Ge<sub>2</sub>Se<sub>3</sub> in R-3m, rhombohedral, selenium-site antimony (SbSe) (6-fold site), 1 out of 21 by rVV10 -> density of states within about 0.4 eV of the Fermi level 0.476 states/eV per atom
BaAg<sub>12</sub> in C2/m, monoclinic by BEEF-vdW (remark: doubtful) -> density of states within about 0.4 eV of the Fermi level 0.277 states/eV per atom
B2 PdCu in Pm-3m by OFR2 -> density of states within about 0.4 eV of the Fermi level 1.136 states/eV per atom
TiV<sub>4</sub>W in F-43m, cubic, tungsten-site chromium (Cr<sub>W</sub>), 1 out of 4 by r2SCAN -> density of states within about 0.4 eV of the Fermi level 1.419 states/eV per atom
La<sub>4</sub>PdPt<sub>7</sub>Ag<sub>2</sub>Ga<sub>6</sub> in I-42m, tetragonal by PBEsol -> density of states within about 0.4 eV of the Fermi level 0.544 states/eV per atom, energy of mixing from La2Pd4AgGa3 and La2Pt4AgGa3 in the P-4m2 structure -4.270 meV/atom
Hf<sub>8</sub>C<sub>2</sub>N<sub>3</sub> in C2/m, monoclinic by PBEsol -> density of states within about 0.4 eV of the Fermi level 0.434 states/eV per atom
TaW<sub>3</sub>Se<sub>6</sub>Te<sub>2</sub> in Pmm2, orthorhombic, tungsten-site bismuth (BiW) (site 2 of 3), 1 out of 6 by HSE06 -> density of states within about 0.4 eV of the Fermi level 0.300 states/eV per atom
Pt<sub>5</sub>Ag<sub>3</sub> in Cmmm, orthorhombic by r2SCAN+SOC -> density of states within about 0.4 eV of the Fermi level 0.811 states/eV per atom
ScNbRuRh in F-43m by GAM -> density of states within about 0.4 eV of the Fermi level 0.850 states/eV per atom
PdCu<sub>5</sub>Zn<sub>6</sub> in C2/m, monoclinic, zinc-site gold (AuZn) (next to 6 Cu, 2 Pd and 4 Zn), 1 out of 18 by PBEsol -> density of states within about 0.4 eV of the Fermi level 0.278 states/eV per atom
WFeCo<sub>2</sub> in P4/mmm, tetragonal, tungsten-site titanium (TiW), 1 out of 8 by r2SCAN -> density of states within about 0.4 eV of the Fermi level 0.815 states/eV per atom
LaScRhSi<sub>2</sub> in I-4m2, tetragonal, silicon-site aluminum (AlSi), 1 out of 10 by vdW-DF-cx -> density of states within about 0.4 eV of the Fermi level 0.447 states/eV per atom
In<sub>2</sub>AlF<sub>6</sub> in C2/m, monoclinic by BLYP -> density of states within about 0.4 eV of the Fermi level 0.060 states/eV per atom
Ti<sub>8</sub>PbO<sub>9</sub> in R3m, rhombohedral, dopants far apart by BEEF-vdW -> density of states within about 0.4 eV of the Fermi level 0.359 states/eV per atom
Hf<sub>2</sub>NbS<sub>3</sub>Te<sub>3</sub> in P3m1, trigonal, tellurium-site bismuth (BiTe) (site 2 of 3), 1 out of 12 by rVV10 -> density of states within about 0.4 eV of the Fermi level 0.477 states/eV per atom
HfZr<sub>2</sub>Pt<sub>2</sub>NiAl<sub>3</sub> in Amm2, orthorhombic by HSEsol -> density of states within about 0.4 eV of the Fermi level 0.252 states/eV per atom
Mg<sub>5</sub>Sc<sub>3</sub> in Cmmm, orthorhombic, scandium-site lutetium (LuSc) (14-fold site), 1 out of 12 by LDA -> density of states within about 0.4 eV of the Fermi level 0.912 states/eV per atom
MgSc2Ni in P4/mmm, Pb substituting for Mg, 1 in 8 by HSE06 -> density of states within about 0.4 eV of the Fermi level 0.516 states/eV per atom
Sc<sub>6</sub>As<sub>5</sub>Te in C2/m, monoclinic, neutral tellurium-on-scandium antisite (TeSc) (site 2 of 2), 36-atom simulation cell by r2SCAN+D3(BJ) -> density of states within about 0.4 eV of the Fermi level 0.278 states/eV per atom
NbCo<sub>4</sub>Ag in F-43m, cubic, neutral niobium-on-silver antisite (NbAg), 24-atom simulation cell by r2SCAN -> density of states within about 0.4 eV of the Fermi level 0.951 states/eV per atom, spin polarisation near the Fermi level -32.88 %, net spin moment of the cell 26.1 μB, largest spin moment on one atom 1.806 μB
MoN in P6<sub>3</sub>/mmc, hexagonal, neutral molybdenum-site vacancy (VMo) (site 2 of 2), 32-atom simulation cell by LDA -> density of states within about 0.4 eV of the Fermi level 0.403 states/eV per atom
L12 Pt<sub>3</sub>In in Pm-3m, cubic, indium-site gold (AuIn), 1 out of 8 by r2SCAN -> density of states within about 0.4 eV of the Fermi level 0.749 states/eV per atom
Mn<sub>2</sub>FeIr in Fm-3m, cubic by PBEsol -> density of states within about 0.4 eV of the Fermi level 1.050 states/eV per atom, spin polarisation near the Fermi level 65.13 %, largest spin moment on one atom 2.531 μB, energy of mixing from Fe3Ir and Mn3Ir in the Fm-3m structure 21.63 meV/atom
Hf<sub>2</sub>Rh in Fd-3m, cubic, neutral hafnium-on-rhodium antisite (HfRh), 24-atom simulation cell by HISS -> density of states within about 0.4 eV of the Fermi level 0.586 states/eV per atom